CoAsO4 (space group No. 12)
functional: GW (G₀W₀@r2SCAN)
calculated Eg (direct): 3.199 eV

gallia (space group No. 160)
functional: HSE06
calculated Eg (direct): 3.780 eV
observed: Ga2O3 (β, C2/m): smallest direct gap 4.9 eV (ARPES)

Ge2Si (space group No. 156), -1.5% (0001) biaxial strain
functional: GFN1-xTB (tight binding)
remark: doubtful: the gap is so narrow that the bands may be crossed or inverted
calculated Eg (direct): 1.047 eV

Hg2Zn2S3Se (space group P3m1)
functional: HSE12
calculated Eg (direct): 1.078 eV

In3AlP3As (space group Pmm2), on the lattice of Ga3AlP3As
functional: r2SCAN+D3(BJ)-ATM
calculated Eg (direct): 1.658 eV

beta-barium fluorozirconate, +3% (001) biaxial strain, out-of-plane dimension fixed
functional: PBEsol
calculated Eg (direct): 6.495 eV

indium sulphide (space group No. 44)
functional: HSE06
calculated Eg (direct): 1.955 eV
observed: In2S3 (β, I41/amd): smallest direct gap 2.0 eV (300 K, optical)

ordered Mg0.2Zn0.8S0.2Te0.8 (space group No. 82)
functional: AM05
calculated Eg (direct): 1.544 eV

Rb2LiBi (space group No. 63)
functional: DD-PBE0
calculated Eg (direct): 1.193 eV

BePb3S4 (space group I-42m)
functional: HSE06
calculated Eg (direct): 0.849 eV

ordered Mg0.5Cd0.5Se0.5Te0.5 (space group No. 160), fixed MgZnSeTe cell
functional: r2SCAN+SOC
calculated Eg (direct): 1.475 eV

Cu2CdSiSSe3 (space group No. 8), uniaxial [100] strain of -0.8%
functional: PBE0
calculated Eg (direct): 2.382 eV
elastic strain energy: 0.346 meV per atom
axial stress under uniaxial loading (tensile positive): -0.626 GPa

K2BaO2 (space group No. 164)
functional: B3PW91
calculated Eg (direct): 4.110 eV

GaAl2P3 (space group No. 21)
functional: DSH
calculated Eg (direct): 2.392 eV

scandium orthotantalate (space group No. 119), uniaxial [001] strain of -2.25%
functional: DD-RSH-CAM
calculated Eg (direct): 5.484 eV

AgInGa4S4Se4 (space group No. 111)
functional: r2SCAN
calculated Eg (direct): 1.119 eV